First-principles data

According to GGA-PBEsol, neutral H at an interstitial site in ruthenium nickel boride Ru2NiB2 (P4/mbm, #127) (cell size N_atoms = 40) has a DOS within ~0.4 eV of E_F of 0.623 states/eV per atom. According to HSE, Zn replacing Si in TaSi2 (tantalum disilicide) (P3112, #151) (on 1 of 18 sublattice sites) has a DOS within ~0.4 eV of E_F of 0.228 states/eV per atom. According to r2SCAN+rVV10, Ga replacing Zn (next to 3 Pd) in Ba-Pd-Cu-Zn compound Ba4PdCuZn2 (P-6m2, #187) (on 1 of 8 sublattice sites) has a DOS within ~0.4 eV of E_F of 0.843 states/eV per atom. At the r²SCAN level, the (1 1 0) surface plane of LuPo (lutetium polonide) (Fm-3m, #225) (thickness t = 8.7 Å) shows an electron work function of 3.44 eV.